MgCdZn₄Se₆ (magnesium cadmium zinc selenide) (space group P3m1, #156) by HSE -> calculated VBM–CBM gap 2.03 eV
CrGeAl₂ (space group I4/mmm, #139), P = 5 GPa by BEEF-vdW -> electronic density of states near the Fermi level (within about 0.4 eV) 0.583 states/eV per atom, largest on-site spin moment 1.882 μ_B
C₄H₁₀F₄SnS₂ (space group P2₁/c, #14) by r²SCAN+D3(BJ) -> conduction-band effective mass 2.66 m_0
Mg-Co-Sn compound Mg₂CoSn (space group P6₃/mmc, #194), ε_biax = +0.5% in the (0001) plane by MVS -> calculated VBM–CBM gap 0.00 eV
Pt-Al compound Pt₇Al (space group Fm3̄m, #225) by GFN1-xTB (tight binding) -> lowest zone-center optical phonon frequency (negative if imaginary) 77.03 cm^-1
Ba₃Sr₃Ir₃Al₂Ga (space group Cm, #8) by DFT-LDA -> electronic density of states near the Fermi level (within about 0.4 eV) 0.831 states/eV per atom
LaAlS₃ (lanthanum aluminum sulfide) (space group R3̄c, #167) by r²SCAN -> conduction-band effective mass 0.73 m_0
SnTe₂ (tin telluride) (space group Fd3̄m, #227) by DFT-LDA -> mean atomic volume 29.4 Å^3/atom
La₂AsSe (space group C2/c, #15) by DFT-LDA (remark: doubtful: it includes the strain energy of another functional's geometry) -> formation energy -1.82 eV/atom
MgCdS₂ (magnesium cadmium sulfide) (space group P4̄m2, #115) by r²SCAN -> mean atomic volume 24.0 Å^3/atom
Nb2Ni (space group I4/mcm) by r²SCAN -> electronic density of states near the Fermi level (within about 0.2 eV) 1.112 states/eV per atom
MnAs₂O₆ (space group P3̄1m, #162), parallel spin configuration by HSE -> magnetic moment per atom 0.56 Bohr magnetons per atom
BiSbSe₄ (space group C2/m, #12) by rev-vdW-DF2 -> average distance from the Sb site to its 6 nearest neighbors 2.857 Å
Sb₃S₄ (space group P6₃/m, #176) by SG4 -> calculated VBM–CBM gap 0.00 eV
Ta-Nb compound Ta₂Nb₅ (space group C2/m, #12) by r²SCAN -> calculated VBM–CBM gap 0.00 eV
U-Fe-Ga compound UFeGa₅ (space group P4/mmm, #123), uniaxial [110] strain of +2% by SevenNet-0 (machine-learned potential) -> energy relative to the unstrained structure 1.622 meV atom⁻¹, uniaxial stress (tension positive) 1.539 GPa
C₇H₇BrN₂S (space group P1̄, #2), P = 2 GPa by HSEsol -> conduction-band effective mass 2.19 m_0
Au-Ag-Sn compound Au₃AgSn₃ (space group Cm, #8), (100) in-plane biaxial strain of +1%, no out-of-plane cell relaxation by TM (remark: doubtful: the cell isn't fully relaxed) -> electronic density of states near the Fermi level (within about 0.2 eV) 0.368 states/eV per atom, avg. in-plane stress (+ = tension) 1.851 GPa
CuSnZn₂O₄ (copper tin zinc oxide) (space group Imm2, #44) by rev-vdW-DF2 -> mean atomic volume 15.8 Å^3/atom
Ta-Nb-Co-Al compound TaNbCo₃Al₃ (space group P4mm, #99), ε_biax = +2% in the (001) plane by MACE-MPA-0 (machine-learned potential) -> mean atomic volume 14.1 Å^3/atom
MnFe5GeGa (space group Amm2) by HSE -> electronic density of states near the Fermi level (within about 0.2 eV) 0.316 states/eV per atom, spin polarisation in the vicinity of the Fermi level -16.62 %, largest on-site spin moment 3.990 μ_B
Hg-Fe-Rh-Al compound HgFeRh₄Al₂ (space group P4/mmm, #123) by optB88-vdW (remark: doubtful: it includes the strain energy of another functional's geometry) -> formation energy -0.43 eV/atom
Mg₂LaTaO₆ (magnesium lanthanum tantalum oxide) (space group R3̄, #148) by SevenNet-l3i5 (machine-learned potential) -> G_VRH 68.86 GPa, aggregate Young's modulus Y (VRH) 177.5 GPa, stiffness matrix element C11 243.8 GPa, stiffness matrix element C12 101.0 GPa, stiffness matrix element C13 84.32 GPa, stiffness matrix element C33 236.9 GPa
CaBi2GeO6 (space group R3) by SevenNet-0 (machine-learned potential) -> stiffness matrix element C44 30.36 GPa, Poisson's ratio (Hill) 0.351, longitudinal sound velocity v_l (polycrystalline) 4.014 km s⁻¹, polycrystalline shear wave velocity 1.925 km s⁻¹, Debye temperature from elastic wave velocities 267.8 K
Ag₂ScGaS₄ (silver scandium gallium sulfide) (space group I4̄2m, #121) by WC -> calculated VBM–CBM gap 1.31 eV
CuS₂F (space group C222₁, #20) by SevenNet-0 (machine-learned potential) (remark: without LO-TO splitting) -> maximum zone-center phonon frequency (no LO-TO splitting) 496 cm^-1
RbAu₂PSe₄ (space group I222, #23), (001) in-plane biaxial strain of +2.25%, no out-of-plane cell relaxation by r²SCAN -> directionally averaged hole effective mass (harmonic mean) 0.719 m_0, energy relative to the unstrained structure 4.808 meV atom⁻¹, avg. in-plane stress (+ = tension) 1.099 GPa
Na₂GeBr₃Cl₂I (space group Cm, #8) by GGA-PBEsol -> average distance from the Na site to its 12 nearest neighbors 3.612 Å
PdNiGe₂ (palladium nickel germanide) (space group P4mm, #99) by GGA-PBEsol -> formation energy -0.33 eV/atom
Ir-Ag-Cu-Al compound Ir₃AgCu₂Al₂ (space group Pmmm, #47) by r²SCAN+rVV10 -> formation energy -0.32 eV/atom
NpBi (space group Fm-3m) by optB88-vdW -> mean atomic volume 32.7 Å^3/atom
Ru₆Al₂GaB₆ (ruthenium aluminum gallium boride) (space group C2/m, #12) by SevenNet-0 (machine-learned potential) (remark: doubtful: it relaxed to a cell whose proportions differ from the given one's by over 8%; without LO-TO splitting) -> maximum zone-center phonon frequency (no LO-TO splitting) 580 cm^-1